Computed values

| crystal | symmetry | system | functional | remark | result |
|---|---|---|---|---|---|
| monoclinic HfO2 | P21/c | Sn on Hf's site next to a vacancy of O, charge +2, on the O site with 3 Hf at 2.04 to 2.14 Å, atom: Hf with 6 O at 2.03 to 2.19 Å, 2.3 Å from the defect | PBEsol ΔSCF on r²SCAN geometries | such values missed their lab check, which had only other elements; the frozen core may make Hf's shifts 10 to 20% too large | core-level Hf 4f binding-energy shift (relative to the perfect crystal) 0.60 eV |
| HfO2 on SiO2 (both amorphous) | - | Hf atom (bonded to 6 O at 2.01 to 2.81 Å; 2.0 Å from the defect's centre; 4.8 Å into the amorphous HfO2 from the interface) at an O vacancy (charge 0; 5.5 Å into the amorphous HfO2 from the interface) in a stack | PBEsol ΔSCF on HSE06 geometries | atoms' shifts narrowly missed their lab check; one small model of the interface; the frozen core made Hf's shifts 21% too large in test molecules | core-level Hf 4f binding-energy shift (relative to the same atom without the defect) -0.61 eV; initial-state part of the Hf 4f shift (relative to the same atom without the defect) -0.12 eV; final-state (screening) part of the Hf 4f shift (relative to the same atom without the defect) -0.49 eV |
| monoclinic HfO2(010) sandwiched between TiN(001) electrodes with an excess of 3.7 O atoms/nm² | - | Hf atom (bonded to 6 O at 1.98 to 2.29 Å; bonded to the added O; 3.0 Å into the monoclinic HfO2(010) from the electrode's outer plane) at interstitial O (2.0 Å into the monoclinic HfO2(010) from the electrode's outer plane) in a stack | PBEsol ΔSCF on r²SCAN geometries | atoms' shifts narrowly missed their lab check; one small model of the interface; includes a wider rearrangement of the stack; the frozen core made Hf's shifts 21% too large in test molecules | core-level Hf 4f binding-energy shift (relative to the same atom without the defect) -0.50 eV; initial-state part of the Hf 4f shift (relative to the same atom without the defect) -0.49 eV; final-state (screening) part of the Hf 4f shift (relative to the same atom without the defect) -0.01 eV |
| ordered Hf0.5Zr0.5O2 | Pc | oxygen divacancy, polar orthorhombic phase, Hf and Zr in alternate (001) planes, charge -2, on the O site with 2 Hf at 2.04 to 2.13 Å and 1 Zr at 2.17 Å and the O site with 2 Hf at 2.13 to 2.25 Å and 2 Zr at 2.13 to 2.26 Å, atom: Hf with 5 O at 2.09 to 2.31 Å, 1.9 Å from the defect | HSE06 ΔSCF on r²SCAN geometries | such values missed their lab check, which had only other elements; the frozen core may make Hf's shifts 10 to 20% too large | core-level Hf 4f binding-energy shift (relative to the perfect crystal) -1.66 eV |
| HfO2 on Al2O3 (both amorphous) | - | Hf atom (bonded to 6 O at 1.91 to 2.27 Å; 2.2 Å into the amorphous HfO2 from the interface) in a stack | r²SCAN ΔSCF on HSE06 geometries | atoms' shifts narrowly missed their lab check; one small model of the interface; the frozen core made Hf's shifts 21% too large in test molecules | core-level Hf 4f binding-energy shift (relative to the mean line inside the amorphous HfO2) -0.04 eV |